First-principles data

## bare Cu(100), MoOCl4 adsorbed, 1.01 nm² cell
r2SCAN+rVV10 results
remark: a structure isn't fully relaxed
shortest distance from the molecule's Cl to the surface's Cu: 2.29 Å
elongation of the molecule's most stretched Mo-Cl bond on adsorption: 6 %
net Bader charge of the adsorbed molecule: -1.01 e